Relaxed structures from a DFT study of a P vacancy near the interface of Al2O3 on In-terminated InP(001)

They can include metastable forms and reference structures, such as a clean host or a free molecule. Learned potentials proposed many of the starting structures, and made any amorphous part.

A periodic cell (Al58H2In56O98P47, charge -1), relaxed in r2SCAN:
261
Lattice="11.8136 0 0 0 11.8136 0 0.3338 0.4991 31.6408" pbc="T T T"
In 6.482 5.764 0.018
In 0.475 0.192 0.092
In 9.301 3.543 0.109
In 11.214 5.975 0.075
O 7.857 10.761 0.174
In 2.729 3.289 0.34
In 6.136 0.138 0.469
In 2.859 9.047 1.006
In 8.915 9.136 0.966
P 7.605 1.958 1.605
P 4.52 4.781 1.558
P 1.232 7.31 1.777
P 10.642 10.734 1.846
P 1.315 1.859 1.924
P 7.521 7.258 1.935
P 4.546 10.623 2.024
In 8.992 0.359 3.138
In 5.973 3.288 3.1
In 3.006 6.079 3.19
In 2.909 0.386 3.33
In 11.522 3.505 3.338
In 9.29 5.737 3.345
In 6.039 8.924 3.33
In 0.052 9.062 3.301
P 7.519 10.586 4.63
P 4.555 1.786 4.681
P 1.564 4.644 4.749
P 10.35 1.74 4.809
P 7.431 4.623 4.757
P 4.42 7.577 4.75
P 10.403 7.592 4.783
P 1.563 10.55 4.762
In 5.997 0.221 6.116
In 11.865 0.227 6.188
In 3.047 3.183 6.201
In 5.969 6.129 6.187
In 0.128 6.162 6.226
In 3.029 9.106 6.243
In 8.927 9.117 6.183
In 8.849 3.153 6.272
P 1.55 1.703 7.671
P 7.403 1.658 7.733
P 4.502 4.663 7.702
P 10.402 4.667 7.672
P 1.563 7.637 7.739
P 7.436 7.637 7.664
P 4.526 10.595 7.675
P 10.398 10.569 7.697
In 3.022 0.236 9.149
In 11.874 3.184 9.137
In 8.933 6.159 9.125
In 8.927 0.217 9.177
In 5.959 3.185 9.175
In 3.032 6.133 9.17
In 5.973 9.1 9.155
In 11.861 9.097 9.173
P 10.414 1.704 10.646
P 1.518 4.68 10.635
P 7.458 4.686 10.624
P 4.514 7.601 10.649
P 1.521 10.588 10.64
P 4.477 1.718 10.654
P 10.399 7.606 10.656
P 7.449 10.556 10.659
In 5.994 0.262 12.103
In 2.989 3.209 12.093
In 8.947 3.219 12.083
In 6.004 6.144 12.138
In 11.868 6.133 12.147
In 2.976 9.059 12.057
In 8.917 9.071 12.122
In 11.867 0.228 12.155
P 4.472 10.54 13.475
P 1.504 1.782 13.598
P 7.472 1.772 13.565
P 10.405 4.643 13.642
P 4.489 4.657 13.582
P 1.522 7.638 13.625
P 10.355 10.551 13.622
P 7.504 7.581 13.655
In 3.038 0.244 14.901
In 3.007 6.118 15.044
In 5.995 9.168 14.966
In 8.92 0.299 15.064
In 5.948 3.177 15.067
In 11.772 9.027 15.12
In 11.843 3.189 15.182
In 8.959 6.073 15.179
P 4.636 1.472 16.447
P 4.612 7.585 16.441
P 1.416 10.74 16.367
P 7.282 10.769 16.465
P 7.428 4.571 16.644
P 1.566 4.702 16.594
P 10.404 1.644 16.668
P 10.495 7.449 16.748
In 2.973 9.12 17.448
In 8.819 9.123 17.542
In 3.035 2.929 17.652
In 6.319 6.431 17.962
In 0.325 0.416 18.186
In 8.835 2.984 18.175
O 1.485 7.954 18.354
In 6.028 0.347 18.453
In 0.476 6.161 18.465
O 7.291 8.111 18.597
O 1.492 2.023 18.78
O 7.758 1.399 19.143
O 4.418 3.309 19.152
H 9.597 4.061 19.294
O 2.647 10.154 19.304
O 8.594 10.247 19.357
O 3.326 5.976 19.664
Al 1.284 9.001 19.738
O 4.287 0.675 19.752
O 5.6 10.241 19.801
O 0.662 4.586 19.91
Al 7.111 9.297 19.915
Al 4.555 4.815 19.995
O 6.03 5.821 19.963
O 11.386 9.336 19.978
O 11.515 11.781 20.111
Al 1.081 2.907 20.237
Al 10.068 10.66 20.326
Al 3.945 10.84 20.321
O 11.691 6.937 20.621
Al 4.339 2.222 20.743
Al 7.916 1.411 20.955
O 11.364 2.462 20.999
O 6.206 2.169 21.117
Al 3.031 6.793 21.141
O 2.224 8.319 21.089
O 2.555 2.918 21.224
O 9.483 0.448 21.331
Al 0.388 5.484 21.397
O 7.11 8.231 21.376
Al 6.149 6.711 21.536
Al 10.922 8.33 21.49
O 4.704 4.006 21.583
O 9.526 9.54 21.6
O 8.483 3.052 21.695
Al 11.329 0.799 21.809
O 3.144 10.633 21.983
Al 10.209 3.247 22.133
Al 6.642 3.665 22.124
O 2.056 5.633 22.13
O 4.485 6.895 22.131
O 7.252 11.941 22.128
O 4.225 1.155 22.34
O 10.862 4.879 22.396
O 1.199 0.893 22.549
O 6.862 5.432 22.547
Al 3.013 4.06 22.591
O 9.811 7.377 22.617
Al 2.116 9.243 22.619
Al 8.422 8.563 22.673
O 0.295 9.05 22.669
Al 5.9 1.05 22.813
Al 8.9 11.512 23.008
Al 2.808 12.112 23.004
O 10.795 11.454 23.203
O 10.922 2.279 23.439
O 6.437 2.66 23.567
Al 10.176 6.015 23.645
O 1.553 3.71 23.756
O 2.835 8.093 23.782
O 8.487 9.977 23.85
O 4.096 4.728 23.872
Al 0.985 2.022 23.963
Al 3.761 6.547 23.982
O 7.553 7.7 24.009
Al 11.723 10.216 23.975
O 8.759 1.105 24.152
Al 7.145 6.016 24.249
O 1.742 10.329 24.225
O 8.859 5.187 24.44
O 2.736 1.216 24.546
O 6.087 0.415 24.578
O 11.661 6.353 24.573
Al 7.255 1.726 24.801
O 5.266 6.848 24.846
Al 1.119 5.092 24.863
Al 10.221 1.634 25.109
Al 2.349 8.966 25.25
Al 8.116 8.955 25.284
O 12.009 1.411 25.415
Al 4.976 4.517 25.389
O 6.709 4.749 25.409
O 2.552 5.948 25.369
O 10.941 9.562 25.403
O 6.307 9.563 25.573
O 9.391 7.59 25.735
Al 8.444 4.124 25.898
Al 11.309 7.76 25.858
O 10.151 3.32 25.967
Al 3.642 1.369 26.07
O 4.561 2.935 26.13
Al 5.356 8.163 26.051
Al 6.031 11.236 26.061
O 7.759 2.492 26.239
O 0.996 4.264 26.441
O 1.187 8.313 26.376
O 3.678 8.743 26.361
O 9.677 0.464 26.498
O 4.516 11.79 26.737
O 8.535 9.729 26.883
Al 10.219 10.518 26.888
Al 0.709 0.967 27.005
O 4.45 5.31 26.993
Al 2.58 5.071 27.139
Al 11.361 3.588 27.242
O 11.045 6.508 27.16
Al 9.279 6.641 27.218
O 6.512 7.459 27.241
O 12.027 11.161 27.228
O 2.351 1.424 27.316
O 8.591 5.053 27.424
O 6.892 12.083 27.405
Al 8.379 1.285 27.608
Al 2.554 8.087 27.758
Al 4.776 3.627 27.896
O 11.5 1.993 28.042
O 1.893 6.418 28.084
Al 5.516 6.327 28.274
Al 7.61 8.875 28.251
O 3.038 3.779 28.37
O 10.76 9.441 28.417
Al 12.05 6.142 28.525
O 4.114 7.539 28.539
O 4.867 2.054 28.626
O 6.112 4.623 28.628
O 8.798 7.485 28.627
O 6.028 9.704 28.614
Al 5.376 12.135 28.564
O 8.55 2.694 28.722
O 11.662 4.435 28.813
Al 0.37 10.369 28.774
Al 3.055 1.892 28.949
Al 7.843 4.256 28.908
O 1.964 9.529 28.859
O 9.181 12.135 29.07
O 3.673 11.926 29.337
Al 10.634 1.239 29.44
Al 5.124 8.565 29.572
O 11.459 7.159 29.744
Al 9.968 8.385 29.661
O 8.436 9.545 29.751
O 6.089 7.118 29.931
O 11.778 11.716 29.894
Al 2.978 10.51 29.995
O 6.449 12.039 30.049
Al 8.036 11.206 30.05
O 1.756 2.143 30.154
Al 0.584 3.476 30.156
O 8.061 4.897 30.568
O 10.958 2.479 30.723
O 4.113 9.36 30.722
H 4.241 2.893 31.027
O 1.25 4.728 31.212
O 10.23 8.29 31.429
O 2.093 10.884 31.46

A periodic cell (Al58H2In56O98P47, charge -1), relaxed in r2SCAN:
261
Lattice="11.8136 0 0 0 11.8136 0 0.3338 0.4991 31.6408" pbc="T T T"
In 6.465 5.825 0.03
O 7.88 10.842 0.136
In 0.52 0.123 0.166
In 2.679 3.332 0.324
In 10.985 6.473 0.308
In 6.02 11.78 0.52
In 8.934 9.268 1.008
In 2.964 9.054 1.059
P 4.53 4.783 1.525
P 7.46 1.785 1.638
P 1.371 7.363 1.793
P 1.402 1.811 1.927
P 7.555 7.335 1.855
P 10.71 10.763 1.928
P 4.562 10.598 2.142
In 9.635 5.699 2.879
In 5.991 3.384 3.114
In 9.054 0.338 3.214
In 3.064 6.093 3.22
In 11.574 3.419 3.263
In 6.092 8.875 3.336
In 0.181 9.058 3.336
In 2.956 0.409 3.389
P 7.637 4.719 4.561
P 7.569 10.544 4.637
P 4.645 1.798 4.684
P 1.621 4.585 4.709
P 10.466 7.503 4.652
P 10.422 1.722 4.837
P 4.508 7.536 4.783
P 1.641 10.556 4.811
In 6.069 0.208 6.119
In 6.107 6.057 6.12
In 9.013 9.019 6.112
In 0.092 0.194 6.22
In 3.11 3.18 6.197
In 8.891 3.204 6.185
In 0.177 6.119 6.157
In 3.105 9.074 6.255
P 10.456 4.655 7.646
P 7.508 7.598 7.638
P 1.608 1.692 7.667
P 7.483 1.677 7.688
P 4.595 4.648 7.672
P 1.605 7.594 7.703
P 10.437 10.496 7.673
P 4.592 10.583 7.674
In 3.072 0.218 9.139
In 8.979 0.192 9.126
In 0.106 3.171 9.115
In 3.098 6.108 9.129
In 8.996 6.135 9.112
In 6.042 9.068 9.126
In 6.019 3.157 9.155
In 0.103 9.053 9.154
P 4.528 1.7 10.643
P 10.458 1.676 10.619
P 1.574 4.666 10.612
P 7.51 4.664 10.611
P 4.566 7.581 10.625
P 7.502 10.541 10.634
P 1.566 10.56 10.621
P 10.451 7.58 10.654
In 3.023 9.034 12.037
In 6.038 0.235 12.083
In 11.908 0.203 12.13
In 3.031 3.189 12.074
In 8.99 3.188 12.063
In 6.047 6.12 12.118
In 11.92 6.106 12.134
In 8.961 9.053 12.102
P 4.509 10.52 13.463
P 1.539 1.762 13.582
P 7.507 1.75 13.555
P 4.527 4.638 13.572
P 10.443 4.619 13.627
P 1.564 7.619 13.616
P 7.54 7.564 13.64
P 10.393 10.533 13.61
In 3.069 12.035 14.886
In 8.95 0.273 15.05
In 3.042 6.096 15.034
In 6.025 9.144 14.954
In 5.98 3.154 15.056
In 11.804 9.005 15.105
In 11.871 3.162 15.168
In 8.992 6.052 15.159
P 4.653 1.459 16.447
P 4.635 7.569 16.44
P 1.442 10.726 16.36
P 7.303 10.753 16.456
P 7.457 4.554 16.635
P 1.592 4.68 16.584
P 10.421 1.625 16.663
P 10.519 7.432 16.738
In 2.993 9.105 17.446
In 8.835 9.103 17.531
In 3.045 2.905 17.656
In 6.34 6.406 17.955
In 0.339 0.399 18.176
In 8.847 2.961 18.168
In 6.032 0.334 18.445
In 0.502 6.142 18.444
O 1.502 7.941 18.353
O 7.308 8.089 18.591
O 1.496 2.009 18.791
O 7.744 1.398 19.157
O 4.414 3.3 19.167
H 9.601 4.019 19.311
O 2.649 10.151 19.302
O 8.586 10.242 19.345
O 3.307 5.963 19.67
Al 1.285 8.996 19.728
O 4.298 0.67 19.773
O 5.597 10.227 19.792
O 0.652 4.576 19.911
Al 7.109 9.283 19.895
Al 4.544 4.811 20
O 6.017 5.818 19.963
O 11.386 9.335 19.96
O 11.499 11.78 20.105
Al 1.076 2.899 20.241
Al 10.057 10.652 20.312
Al 3.944 10.834 20.321
O 11.694 6.937 20.619
Al 4.338 2.22 20.757
Al 7.902 1.419 20.965
O 11.363 2.458 21.023
O 6.199 2.181 21.147
Al 3.018 6.792 21.14
O 2.222 8.324 21.089
O 2.545 2.911 21.235
O 9.468 0.448 21.337
Al 0.379 5.482 21.392
O 7.102 8.226 21.367
Al 6.134 6.711 21.532
Al 10.92 8.327 21.475
O 4.689 4.012 21.597
O 9.526 9.526 21.58
O 8.476 3.057 21.713
Al 11.319 0.783 21.791
O 3.137 10.644 21.988
Al 10.201 3.25 22.144
Al 6.639 3.671 22.143
O 2.043 5.637 22.138
O 4.471 6.896 22.131
O 7.243 11.964 22.162
O 4.224 1.169 22.368
O 10.853 4.885 22.398
O 1.181 0.892 22.557
Al 3 4.06 22.594
O 6.846 5.437 22.554
O 9.806 7.379 22.618
Al 2.108 9.252 22.615
Al 8.417 8.564 22.652
O 0.287 9.063 22.651
Al 5.897 1.072 22.85
Al 8.882 11.539 23.024
Al 2.8 12.124 23.011
O 10.776 11.469 23.211
O 10.897 2.313 23.477
O 6.444 2.679 23.605
Al 10.161 6.018 23.645
O 1.537 3.714 23.76
O 2.818 8.101 23.781
O 8.472 9.982 23.826
O 4.066 4.731 23.889
Al 0.957 2.031 23.958
Al 3.729 6.548 23.976
O 7.539 7.703 23.996
Al 11.708 10.218 23.958
O 8.74 1.118 24.201
O 1.72 10.326 24.231
Al 7.116 6.025 24.252
O 8.84 5.19 24.444
O 6.078 0.44 24.625
O 2.724 1.215 24.56
O 11.629 6.35 24.6
O 5.243 6.842 24.836
Al 7.239 1.749 24.862
Al 1.1 5.098 24.863
Al 10.208 1.649 25.134
Al 2.316 8.958 25.253
Al 8.086 8.96 25.251
O 11.991 1.404 25.409
Al 4.943 4.544 25.409
O 6.688 4.764 25.431
O 2.513 5.978 25.376
O 10.917 9.558 25.378
O 6.269 9.571 25.543
O 9.367 7.595 25.745
Al 8.43 4.151 25.901
Al 11.284 7.755 25.885
O 10.124 3.326 26.022
Al 5.312 8.177 26.02
Al 3.64 1.38 26.08
O 4.553 2.951 26.145
Al 6.026 11.233 26.095
O 7.751 2.521 26.319
O 0.98 4.263 26.439
O 1.155 8.319 26.391
O 3.641 8.727 26.368
O 9.65 0.479 26.542
O 8.482 9.76 26.828
Al 10.192 10.511 26.834
O 4.511 11.801 26.761
Al 0.729 0.943 26.975
O 4.376 5.329 26.999
Al 2.509 5.09 27.178
O 11.017 6.525 27.216
Al 9.259 6.675 27.241
O 6.433 7.477 27.23
O 12.022 11.15 27.214
O 2.346 1.432 27.316
Al 11.381 3.575 27.257
O 8.556 5.079 27.432
O 6.884 12.094 27.45
Al 8.346 1.31 27.656
Al 2.503 8.07 27.77
Al 4.704 3.634 27.912
O 11.499 1.955 28.009
O 1.794 6.424 28.143
Al 7.519 8.916 28.186
Al 5.421 6.367 28.271
O 10.723 9.419 28.307
O 2.977 3.785 28.387
O 5.924 9.738 28.537
O 4.814 2.058 28.636
O 6.009 4.681 28.645
Al 11.952 6.135 28.649
O 4.042 7.539 28.576
O 8.701 7.532 28.611
Al 5.314 12.129 28.577
Al 0.358 10.292 28.731
O 11.607 4.399 28.836
O 8.277 2.764 28.932
Al 7.724 4.436 28.884
O 1.944 9.489 28.881
Al 2.992 1.899 28.984
O 9.182 0.46 29.133
Al 10.801 1.096 29.405
O 3.614 11.928 29.354
Al 9.88 8.489 29.602
Al 5.089 8.589 29.557
O 8.352 9.632 29.63
O 11.183 7.077 29.837
O 6.073 7.151 29.907
O 11.838 11.59 29.902
Al 2.944 10.5 30.026
Al 8.012 11.265 30.033
O 1.607 2.079 30.122
O 6.405 12.052 30.062
Al 0.486 3.465 30.228
O 8.058 4.901 30.579
O 10.822 2.402 30.655
O 4.138 9.399 30.731
H 4.098 2.937 30.905
In 8.789 2.946 31.061
O 10.404 8.862 31.243
O 1.188 4.652 31.27
O 2.133 10.856 31.525

A periodic cell (Al58H2In56O98P47, net moment 1 μB), relaxed in r2SCAN:
261
Lattice="11.8136 0 0 0 11.8136 0 0.3338 0.4991 31.6408" pbc="T T T"
In 6.475 5.79 0.019
In 0.522 0.135 0.143
O 7.862 10.807 0.135
In 11.235 6.358 0.247
In 2.647 3.38 0.303
In 6.002 11.74 0.514
In 2.939 9.044 1.038
In 8.947 9.241 0.979
P 4.513 4.801 1.521
P 7.418 1.767 1.618
P 7.551 7.326 1.841
P 1.342 7.369 1.831
P 1.412 1.821 1.897
P 10.691 10.777 1.893
P 4.546 10.561 2.143
In 9.46 5.763 2.988
In 5.956 3.363 3.095
In 9.019 0.337 3.183
In 3.066 6.082 3.231
In 11.62 3.401 3.259
In 0.118 9.088 3.342
In 2.952 0.401 3.381
In 6.1 8.873 3.36
P 7.581 4.686 4.585
P 7.555 10.561 4.639
P 4.616 1.804 4.68
P 1.587 4.615 4.713
P 10.429 7.537 4.683
P 10.382 1.75 4.794
P 4.484 7.55 4.779
P 1.611 10.568 4.794
In 6.046 0.221 6.125
In 6.079 6.081 6.139
In 8.986 9.056 6.148
In 0.073 0.228 6.204
In 3.079 3.183 6.201
In 8.878 3.204 6.212
In 0.143 6.145 6.181
In 3.078 9.095 6.256
P 7.486 7.613 7.644
P 1.582 1.704 7.664
P 7.461 1.683 7.69
P 4.567 4.657 7.662
P 10.434 4.667 7.65
P 1.586 7.613 7.702
P 10.426 10.537 7.669
P 4.569 10.594 7.669
In 3.053 0.23 9.144
In 8.962 0.21 9.144
In 11.902 3.184 9.129
In 3.079 6.123 9.135
In 8.975 6.148 9.125
In 6.017 9.083 9.137
In 5.997 3.171 9.16
In 11.899 9.079 9.157
P 4.511 1.711 10.639
P 10.443 1.692 10.623
P 1.56 4.679 10.61
P 7.49 4.675 10.61
P 4.547 7.592 10.625
P 10.435 7.599 10.646
P 1.552 10.575 10.622
P 7.485 10.552 10.632
In 3.007 9.047 12.044
In 6.023 0.249 12.088
In 11.894 0.217 12.139
In 3.018 3.201 12.079
In 8.973 3.203 12.071
In 6.031 6.133 12.125
In 11.905 6.123 12.135
In 8.946 9.065 12.107
P 4.498 10.531 13.461
P 1.528 1.773 13.582
P 7.494 1.76 13.554
P 4.515 4.647 13.571
P 10.432 4.633 13.623
P 1.551 7.629 13.614
P 7.528 7.575 13.638
P 10.381 10.544 13.608
In 3.06 12.046 14.889
In 3.031 6.107 15.036
In 6.015 9.156 14.957
In 8.939 0.284 15.054
In 5.969 3.164 15.06
In 11.793 9.016 15.108
In 11.861 3.176 15.17
In 8.982 6.063 15.162
P 4.649 1.464 16.445
P 4.628 7.578 16.437
P 1.435 10.732 16.359
P 7.297 10.761 16.458
P 7.451 4.561 16.634
P 1.587 4.687 16.583
P 10.415 1.635 16.66
P 10.512 7.44 16.737
In 2.987 9.112 17.446
In 8.829 9.109 17.534
In 3.044 2.913 17.655
In 6.334 6.415 17.954
In 0.335 0.406 18.174
In 8.841 2.968 18.171
In 6.03 0.338 18.449
In 0.497 6.148 18.445
O 1.497 7.946 18.352
O 7.302 8.096 18.593
O 1.494 2.014 18.786
O 7.745 1.4 19.159
O 4.418 3.3 19.163
H 9.596 4.026 19.312
O 2.647 10.154 19.302
O 8.587 10.243 19.35
O 3.315 5.965 19.667
Al 1.284 8.997 19.73
O 4.298 0.672 19.772
O 5.598 10.231 19.795
O 0.655 4.581 19.908
Al 7.108 9.286 19.901
Al 4.551 4.812 19.996
O 6.023 5.819 19.962
O 11.385 9.338 19.966
O 11.5 11.784 20.102
Al 1.079 2.904 20.238
Al 10.059 10.654 20.314
Al 3.945 10.835 20.321
O 11.697 6.942 20.621
Al 4.339 2.221 20.754
Al 7.907 1.419 20.968
O 11.368 2.46 21.023
Al 3.024 6.793 21.136
O 2.226 8.324 21.088
O 6.202 2.177 21.15
O 2.549 2.914 21.23
O 9.473 0.451 21.341
Al 0.385 5.486 21.39
O 7.106 8.23 21.373
Al 6.142 6.712 21.529
Al 10.922 8.332 21.479
O 4.696 4.014 21.593
O 9.529 9.538 21.593
O 8.479 3.057 21.715
Al 11.324 0.783 21.788
O 3.141 10.645 21.988
Al 10.205 3.252 22.142
Al 6.644 3.672 22.141
O 2.05 5.638 22.138
O 4.477 6.895 22.131
O 7.248 11.964 22.169
O 4.224 1.173 22.37
O 10.861 4.886 22.397
O 1.186 0.892 22.558
Al 3.009 4.06 22.588
O 6.855 5.44 22.555
O 9.807 7.383 22.619
Al 2.115 9.251 22.613
Al 8.42 8.569 22.661
O 0.293 9.064 22.657
Al 5.898 1.075 22.846
Al 8.889 11.536 23.024
Al 2.803 12.123 23.011
O 10.783 11.475 23.219
O 10.901 2.317 23.479
O 6.446 2.683 23.606
Al 10.171 6.019 23.638
O 1.546 3.712 23.757
O 2.831 8.102 23.781
O 8.482 9.985 23.841
O 4.076 4.731 23.884
Al 0.959 2.033 23.953
Al 3.746 6.55 23.965
O 7.547 7.709 24.009
Al 11.717 10.222 23.96
O 8.742 1.114 24.207
Al 7.13 6.027 24.25
O 1.73 10.329 24.234
O 8.854 5.194 24.447
O 6.073 0.447 24.633
O 2.728 1.21 24.566
O 11.641 6.357 24.59
Al 1.109 5.101 24.848
O 5.256 6.841 24.836
Al 7.242 1.751 24.857
Al 10.214 1.642 25.126
Al 2.334 8.961 25.25
Al 8.102 8.964 25.264
O 11.998 1.407 25.41
Al 4.96 4.54 25.397
O 6.703 4.763 25.429
O 2.525 5.973 25.372
O 10.932 9.561 25.387
O 6.289 9.578 25.566
O 9.38 7.601 25.747
Al 8.439 4.146 25.894
Al 11.301 7.758 25.87
O 10.128 3.315 26.019
Al 5.337 8.174 26.018
Al 3.646 1.384 26.078
O 4.561 2.953 26.148
Al 6.03 11.241 26.101
O 7.754 2.517 26.319
O 0.983 4.271 26.43
O 1.174 8.323 26.391
O 3.663 8.729 26.367
O 9.66 0.473 26.551
Al 10.209 10.503 26.847
O 4.519 11.812 26.784
O 8.509 9.746 26.858
Al 0.739 0.941 26.97
O 4.398 5.334 26.991
Al 2.53 5.096 27.142
Al 11.392 3.563 27.24
O 11.033 6.528 27.199
Al 9.275 6.67 27.232
O 6.461 7.473 27.236
O 12.027 11.149 27.219
O 2.352 1.437 27.322
O 8.573 5.074 27.427
O 6.888 12.094 27.462
Al 8.352 1.305 27.648
Al 2.53 8.074 27.76
Al 4.716 3.649 27.904
O 11.512 1.952 28.013
O 1.83 6.422 28.126
Al 7.563 8.893 28.215
Al 5.438 6.369 28.265
O 10.755 9.405 28.347
O 2.982 3.798 28.37
O 6.024 4.686 28.646
Al 11.989 6.12 28.597
O 4.066 7.546 28.58
O 8.742 7.501 28.632
O 5.987 9.721 28.588
Al 5.316 12.167 28.578
O 4.82 2.086 28.655
Al 0.385 10.294 28.729
O 11.609 4.398 28.818
O 8.281 2.76 28.926
Al 7.739 4.436 28.874
O 1.973 9.498 28.877
Al 2.99 1.937 28.978
O 9.177 12.265 29.142
Al 10.796 1.091 29.393
O 3.618 11.96 29.372
Al 9.928 8.44 29.632
Al 5.112 8.582 29.572
O 8.414 9.603 29.672
O 11.277 7.053 29.826
O 6.086 7.139 29.921
O 11.851 11.599 29.9
Al 2.965 10.514 30.016
Al 8.005 11.238 30.023
O 1.618 2.142 30.146
O 6.407 12.054 30.063
Al 0.446 3.487 30.229
O 8.071 4.886 30.581
O 10.812 2.398 30.652
O 4.146 9.402 30.734
H 4.08 3.08 30.842
In 8.762 2.909 31.042
O 1.088 4.723 31.294
O 10.408 8.676 31.323
O 2.13 10.858 31.512
